Computed values

With r2SCAN meta-GGA, we obtain for an O atom (bonded to 4 In; 3.56 Å from the defect) at an O vacancy holding one H (charge -1; as H on metal; the missing O was bonded to 4 In; nearest metals In at 2.0 Å, In at 2.1 Å, In at 2.3 Å, In at 2.4 Å and In at 3.8 Å) in amorphous ternary oxide containing indium and gallium in a mole ratio of 1 to 1 (remark: such values missed their lab check; a learned potential made the glass; it may ionize in a larger cell; metals trap two of the electrons, and in HSE06 such forms are almost never as stable as charge +1) a ¹⁷O NMR quadrupolar coupling parameter C_Q of 2.14 MHz and a ηQ of 0.28. Calculations on the reaction SH* → S* + H* (decomposition of an adsorbed fragment; the group's H moves to a surface As atom that is three or more bonds from its site, and its S atom bonds to a surface Ga atom that is two bonds from its site) at a threefold atom at the trench's edge and the dimer atom that it bears (Ga-SH and As-H) on otherwise clean (001) surface of GaAs in the β2(2×4) structure (2.55 nm² cell) with HSE06-D3(BJ)//r2SCAN+rVV10 (remark: not checked against measurements) yield a net energy change on reaction, ΔE of 0.70 eV. Calculations on gaseous BeBr2 (name: beryllium dibromide) with G0W0@ωB97X-D3(BJ)//ωB97X-D3(BJ) (remark: not checked against measurements) yield an IE of occupied level 2, numbered from the top with degenerate levels merged of 11.9 eV, an IE of occupied level 3, numbered from the top with degenerate levels merged of 13.1 eV, an IE of occupied level 4, numbered from the top with degenerate levels merged of 13.8 eV and an IE of occupied level 5, numbered from the top with degenerate levels merged of 24.4 eV. Calculations on an ordered monolayer of the sulfonic acid C4H10O3S (R-SO3H → RSO3* + H*, R = butyl, H* on a surface anion) on pristine RuO2(110) (3.4 molecules per nm², 2 per cell) with rev-vdW-DF2 (remark: this kind of calculation missed its lab check; r2SCAN+rVV10's magnetism here may be an artefact; such tilts were far too large; without spin, though the layer may be magnetic) yield a mean chain tilt from the substrate normal of 42.5 °. With HSE06 hybrid DFT, we obtain for a defect pair of a carbon-for-oxygen substitution and a niobium-for-zirconium substitution in monoclinic ZrO2 (P21/c) (in its lowest form at each charge) (remark: not checked against measurements) an Ω_rel for q = +3 with EF at the valence-band maximum of 1.9 Å^3, a relaxation volume of the defect with charge +3, electron chemical potential at the CBM of 0.2 Å^3, a gradient of formation energy against tensile biaxial strain, (001) plane, charge +3, p-type limit (EF at VBM) of 47 meV/% and a formation energy change per unit tensile strain under [100] uniaxial stress, q = +3, EF at the valence band maximum of 31 meV/%. With binary-encounter-Bethe (BEB) theory on G0W0 levels//ωB97X-D3(BJ), we obtain for gaseous GaCl3(NCMe) (name: (acetonitrile)trichlorogallium) (remark: not checked against measurements) an electron-impact total ionization cross section (TICS) at 100 eV of 18.6 Å², an electron-impact total ionization cross section (TICS) at 200 eV of 14.9 Å², an electron-impact total ionization cross section (TICS) at 500 eV of 8.93 Å² and an electron-impact total ionization cross section (TICS) at 1000 eV of 5.50 Å². Calculations on B on Si's site next to Zr on Si's site in alpha-quartz SiO2 (P3221) (in its lowest form at each charge) with DD-r2SCAN (remark: not checked against measurements) yield a lowest eigenvalue of the elastic dipole tensor in charge state -1, with the Fermi level at the VBM (positive for lattice expansion) of -3.5 eV, an intermediate principal value of the elastic dipole tensor (positive = expansive) for charge state -1, Fermi level at the VBM of 0.6 eV and an elastic dipole tensor, max. principal value (q = -1, EF at VBM, > 0 for expansion) of 8.4 eV. Calculations on an In atom (bonded to 6 O; 3.39 Å from the defect) at interstitial H (charge +1; as a hydroxyl; nearest metals Ga at 2.3 Å, Zn at 2.3 Å, Ga at 2.4 Å, Ga at 2.5 Å and In at 2.8 Å) in In-Ga-Zn oxide (amorphous, 1:4:1 metal atomic ratio) with HSE06 on r2SCAN geometries (remark: such values missed their lab check, which had only other elements; a learned potential made the glass) yield a ¹¹⁵In nuclear quadrupole coupling constant (C_Q) of 135 MHz. With r2SCAN+rVV10, we obtain for PtSSe(S-Pt-Se)/PtSe2, halfway between AbC AbC and AbC BcA, PtSSe on top and its atoms listed from the bottom (sites lettered from the bottom, anions in capitals, strained to a common lattice) (remark: not checked against measurements) a stacking energy relative to AbC AbC of 41.88 meV per unit cell, an interlayer gap Δz between the interfacial atomic planes of 3.078 Å and a potential step ΔV (upper minus lower vacuum) of 545.3 mV. With harmonic transition-state theory on optB88-vdW//rev-vdW-DF2, we obtain for the reaction Ru(CH2CHCHCH2)(PhEt)* → Ru(CH2CHCHCH2)* + PhEt* on Ru(10-15) precovered with 5.9 O per nm² (1.69 nm² cell, PhEt: ethylbenzene) (remark: the same calculation in rev-vdW-DF2 missed its lab check on clean surfaces' barriers; the layer rearranges into a higher form than its reference, and a lower one may exist; the search may have missed a lower arrangement of the layer; a lower path, on which other bonds change too, may exist; only an estimate, as no saddle converged; may be too fast, as any rise to the separated fragments isn't counted) a log10 of the rate constant of the forward reaction in s⁻¹ at 200 °C of 8.5, a log10 of the rate constant of the forward reaction in s⁻¹ at 300 °C of 9.2, a log10 of the rate constant of the forward reaction in s⁻¹ at 400 °C of 9.7 and a common logarithm of the reaction probability per surface collision from the gas phase at 300 °C, layer blocking not included of 0.0. Calculations on non-polar orthorhombic HfO2 (space group Pbcn) co-doped with 3.12 cat.% Mg and 3.12 cat.% Mo (stress-free, one quasi-random Hf30MgMoO64 cell) with DFT (PBEsol) (remark: not checked against measurements) yield a pseudocubic short-axis length of 4.893 Å, a middle pseudocubic lattice parameter of 5.192 Å and a pseudocubic long-axis length of 5.713 Å. With r2SCAN on HSE06 geometries, we obtain for C on Si's site next to interstitial C in 4H-SiC (P63mc) (4H polytype, charge -1, spin 1/2, on the quasi-cubic site of Si, about Cs symmetry, nucleus: C with 1 C at 1.58 Å and 3 Si at 1.84 to 1.94 Å, 2.4 Å from the atom with the most spin, mean of 2 alike) an integrated spin magnetization in the atom's Voronoi volume of 0.042 electrons.